Simulation summary

Formula & System & Method & Remark & Quadrupole coupling C_Q of ¹⁷O [MHz] & Field-gradient asymmetry η \\
\hline
non-crystalline InGaZnO₄ & O atom (bonded to 1 In, 1 Ga and 1 Zn; 3.37 Å from the defect) at interstitial H (charge +1; as a hydroxyl; nearest metals In at 2.3 Å, Ga at 2.4 Å, In at 2.5 Å, Ga at 2.6 Å and Ga at 2.9 Å) & r²SCAN & such values missed their lab check; a learned potential made the glass & -3.07 & 0.53 \\